Simulation summary

Formula, Space group, Case, Theory, Remark, Result
rhombohedral TlLaNa2I6, R3, -, PBEsol, -, elastic constant C13 11.11 GPa; elastic constant C33 17.93 GPa; elastic constant C44 5.16 GPa; Poisson's ratio (Hill average) 0.370; longitudinal speed of sound in a polycrystal 2.001 km/s; transverse speed of sound in a polycrystal 0.908 km/s
cubic Ir7Ti, Fm-3m, biaxially strained by -1% in the (001) plane, PBEsol, without LO-TO splitting, highest zone-center phonon frequency 224 cm⁻¹
cubic SnNiNb, F-43m, -, TPSS, -, density of states within about 0.2 eV of the Fermi level 1.182 states/eV per atom; mean Fermi velocity 2.366 10⁵ m/s
trigonal Mo3TiSi2C6, P3m1, under uniaxial strain of +1.5% in the [0001] direction, PBEsol, -, lowest optical phonon at the zone centre (negative if imaginary) 43.41 cm⁻¹